Computed values

HfO2 in the tetragonal P42/nmc structure with Sr replacing 9.38% of the cations, charge-balanced by vacancies on 4.69% of the O sites (fully relaxed, single Hf29Sr3O61 SQS) was studied in DFT-r2SCAN (remark: not checked against measurements; the tetragonal cell is distorted, and is tetragonal only on average), where its one third of the trace of the optical dielectric tensor equals 4.55.
Within DFT-r2SCAN, Gd–Ce co-doped polar o-phase HfO2 (Pca2_1) with Gd on 6.25% and Ce on 3.12% of cation sites, compensated by vacancies on 1.56% of O sites (fully relaxed, single Hf29Gd2CeO63 SQS) (remark: not checked against measurements) is found to have a one third of the trace of the optical dielectric tensor of 4.74.
Hf0.5Zr0.5O2 in the tetragonal P42/nmc structure with In replacing 18.8% of the cations, charge-balanced by vacancies on 4.69% of the O sites (fully relaxed, single Hf13Zr13In6O61 SQS) was studied in DFT-PBEsol (remark: not checked against measurements; the tetragonal cell is distorted, and is tetragonal only on average; nearer to cubic than to tetragonal), where its one third of the trace of the optical dielectric tensor equals 5.27.
Within DFT-r2SCAN, Ge-doped tetragonal ZrO2 (P42/nmc) with 6.25% of the cation sites substituted (in-plane lattice fixed to the polar phase's (111) plane at -1% biaxial strain, most stable orientation of this phase, one Zr30Ge2O64 special quasirandom structure) (remark: not checked against measurements) is found to have a one third of the trace of the optical dielectric tensor of 4.99.
Within r2SCAN+rVV10, the P21/c monoclinic phase of ZrO2 with Ca dopants on 3.12% of cation sites and Mo co-dopants on 3.12% (fully relaxed, single Zr30CaMoO64 SQS) (remark: not checked against measurements) is found to have a one third of the trace of the optical dielectric tensor of 4.99.
Within DFT-PBEsol, Hf0.25Zr0.75O2 in the tetragonal P42/nmc structure with Gd replacing 12.5% of the cations, charge-balanced by vacancies on 3.12% of the O sites (fully relaxed, single Zr21Hf7Gd4O62 SQS) (remark: not checked against measurements; the tetragonal cell is distorted, and is tetragonal only on average) is found to have a one third of the trace of the optical dielectric tensor of 5.32.
the P21/c monoclinic phase of HfO2 with La dopants on 6.25% of cation sites and Nb co-dopants on 6.25% (fully relaxed, single Hf28La2Nb2O64 SQS) was studied in DFT-HSE06 (remark: not checked against measurements), where its one third of the trace of the optical dielectric tensor equals 4.35.
Within DFT-PBEsol, tetragonal (P42/nmc) Hf0.5Zr0.5O2 with Ni on 6.25% of the cation sites and compensating vacancies on 3.12% of the O sites (stress-free, one quasi-random Hf15Zr15Ni2O62 cell) (remark: not checked against measurements; the tetragonal cell is distorted, and is tetragonal only on average) is found to have a one third of the trace of the optical dielectric tensor of 5.40.
tetragonal (P42/nmc) HfO2 with Ti on 6.25% of the cation sites (clamped to the polar phase's (111) plane at +3% biaxial strain, in its own lowest orientation, one quasi-random Hf30Ti2O64 cell) was studied in DFT (LDA) (remark: not checked against measurements; the tetragonal cell is distorted, and is tetragonal only on average), where its one third of the trace of the optical dielectric tensor equals 5.23.
Within r2SCAN+rVV10, HfO2, tetragonal, S.G. P42/nmc, cation sites 3.12% Gd and 3.12% Nb (fully relaxed, single Hf30GdNbO64 SQS) (remark: not checked against measurements) is found to have a one third of the trace of the optical dielectric tensor of 4.79.
Within DFT (LDA), ZrO2 in the tetragonal P42/nmc structure with Gd replacing 12.5% of the cations, charge-balanced by vacancies on 3.12% of the O sites (fully relaxed, single Zr28Gd4O62 SQS) (remark: not checked against measurements; the cell is held, and may deform if free) is found to have a one third of the trace of the optical dielectric tensor of 5.43.
Within DFT-PBEsol, dual cation-doped m-HfO2 (P21/c) with Al on 6.25% and Ce on 3.12% of cation sites and charge-compensating vacancies on 1.56% of O sites (fully relaxed, single Hf29Al2CeO63 SQS) (remark: not checked against measurements) is found to have a one third of the trace of the optical dielectric tensor of 4.96.
Within r2SCAN+rVV10, dual cation-doped m-Hf0.5Zr0.5O2 (P21/c) with La on 12.5% and Ce on 6.25% of cation sites and charge-compensating vacancies on 3.12% of O sites (fully relaxed, single Hf13Zr13La4Ce2O62 SQS) (remark: not checked against measurements) is found to have a one third of the trace of the optical dielectric tensor of 4.78.
tetragonal (P42/nmc) Hf0.5Zr0.5O2 with Sc on 12.5% of the cation sites and compensating vacancies on 3.12% of the O sites (clamped to the polar phase's (001) plane at -2% biaxial strain, in its own lowest orientation, one quasi-random Hf14Zr14Sc4O62 cell) was studied in DFT-PBEsol (remark: not checked against measurements), where its one third of the trace of the optical dielectric tensor equals 5.31.
the P21/c monoclinic phase of HfO2 with Lu dopants on 6.25% of cation sites and Nb co-dopants on 6.25% (fully relaxed, single Hf28Lu2Nb2O64 SQS) was studied in DFT-r2SCAN (remark: not checked against measurements), where its one third of the trace of the optical dielectric tensor equals 4.64.
monoclinic (P21/c) HfO2 with Y on 12.5% of the cation sites and compensating vacancies on 3.12% of the O sites, with the dopants filling adjacent cation planes in turn, normal to the polar phase's a axis (supercell of Hf28Y4O62, σij = 0 for all components) was studied in DFT-HSE06 (remark: not checked against measurements), where its one third of the trace of the optical dielectric tensor equals 4.14.
Within DFT-r2SCAN, tetragonal (P42/nmc) Hf0.5Zr0.5O2 with Al on 6.25% of the cation sites, compensating vacancies on 1.56% of the O sites and uncompensated vacancies on 3.12% of the O sites (stress-free, one quasi-random Hf15Zr15Al2O61 cell) (remark: not checked against measurements; the tetragonal cell is distorted, and is tetragonal only on average; the cell is held, and may deform if free; the atoms moved further after the cell was relaxed, which leaves some stress) is found to have a one third of the trace of the optical dielectric tensor of 5.14.
t-Hf0.75Zr0.25O2 (P42/nmc) (fully relaxed, single Hf24Zr8O64 SQS) was studied in DFT-r2SCAN (remark: not checked against measurements), where its one third of the trace of the optical dielectric tensor equals 4.82.
Within DFT-HSE06, monoclinic (P21/c) ZrO2 with Ge on 12.5% of the cation sites, with the dopants filling adjacent cation planes in turn, normal to the polar phase's b axis (stress-free, Zr28Ge4O64 cell) (remark: not checked against measurements) is found to have a one third of the trace of the optical dielectric tensor of 4.44.
Gd–Si co-doped polar o-phase HfO2 (Pca2_1) with Gd on 6.25% and Si on 3.12% of cation sites, compensated by vacancies on 1.56% of O sites (fully relaxed, single Hf29Gd2SiO63 SQS) was studied in DFT-HSE06 (remark: not checked against measurements), where its one third of the trace of the optical dielectric tensor equals 4.32.
Hf0.5Zr0.5O2, tetragonal, S.G. P42/nmc, cation sites 12.5% Sc and 12.5% Ta (fully relaxed, single Hf12Zr12Sc4Ta4O64 SQS) was studied in DFT (LDA) (remark: not checked against measurements), where its one third of the trace of the optical dielectric tensor equals 5.45.
Hf0.5Zr0.5O2:Ce (6.25 cat%) in the monoclinic P21/c phase (fully relaxed, single Hf15Zr15Ce2O64 SQS) was studied in DFT-HSE06 (remark: not checked against measurements), where its one third of the trace of the optical dielectric tensor equals 4.45.
Within DFT-HSE06, P42/nmc-phase ZrO2 whose cation sites are 12.5% Gd and whose anion sites are 6.25% F (fully relaxed, single Zr28Gd4O60F4 SQS) (remark: not checked against measurements; the tetragonal cell is distorted, and is tetragonal only on average) is found to have a one third of the trace of the optical dielectric tensor of 4.51.
the P21/c monoclinic phase of ZrO2 with Ge dopants on 3.12% of cation sites and Ti co-dopants on 3.12% (fully relaxed, single Zr30GeTiO64 SQS) was studied in DFT-HSE06 (remark: not checked against measurements), where its one third of the trace of the optical dielectric tensor equals 4.53.
Within r2SCAN+rVV10, HfO2 in the tetragonal P42/nmc structure with Gd replacing 12.5% of the cations, charge-balanced by vacancies on 3.12% of the O sites (in-plane lattice fixed to the polar phase's (001) plane at +2% biaxial strain, most stable orientation of this phase, one Hf28Gd4O62 special quasirandom structure) (remark: not checked against measurements; the tetragonal cell is distorted, and is tetragonal only on average) is found to have a one third of the trace of the optical dielectric tensor of 4.55.
P21/c HfO2 with 18.8% of the cations replaced by Sc, charge-balanced by O vacancies at 4.69% site concentration (fully relaxed, single Hf26Sc6O61 SQS) was studied in DFT-HSE06 (remark: not checked against measurements), where its one third of the trace of the optical dielectric tensor equals 4.14.
Within DFT-HSE06, Hf0.5Zr0.5O2:Ce (3.12 cat%) in the monoclinic P21/c phase (fully relaxed, single Zr16Hf15CeO64 SQS) (remark: not checked against measurements) is found to have a one third of the trace of the optical dielectric tensor of 4.42.
Within DFT (LDA), tetragonal (P42/nmc) ZrO2 with Y on 12.5% of the cation sites and compensating vacancies on 3.12% of the O sites, with the dopants clustered on neighbouring sites (supercell of Zr28Y4O62, σij = 0 for all components) is found to have a one third of the trace of the optical dielectric tensor of 5.41.
Within DFT-r2SCAN, Pca2₁ Hf0.5Zr0.5O2 with Al on 12.5% and Ta on 12.5% of the cation sites (fully relaxed, single Hf12Zr12Al4Ta4O64 SQS) (remark: not checked against measurements; the polar phase is strongly distorted) is found to have a one third of the trace of the optical dielectric tensor of 4.70.
polar Pca2₁ ZrO2 with anion-site N at 3.12% and charge-compensating O vacancies at 1.56% of the O sites (supercell of Zr32O61N2, σij = 0 for all components) was studied in DFT-HSE06 (remark: not checked against measurements), where its one third of the trace of the optical dielectric tensor equals 4.76.
Within DFT (LDA), the polar Pca2₁ phase of ZrO2 with 6.25 cat.% Sn (fully relaxed, single Zr30Sn2O64 SQS) (remark: not checked against measurements) is found to have a one third of the trace of the optical dielectric tensor of 5.48.
Within DFT-PBEsol, polar orthorhombic (Pca21) ZrO2 with Ce on 12.5% of the cation sites, with the dopants filling adjacent cation planes in turn, normal to the polar phase's c axis (stress-free, Zr28Ce4O64 cell) (remark: not checked against measurements) is found to have a one third of the trace of the optical dielectric tensor of 5.82.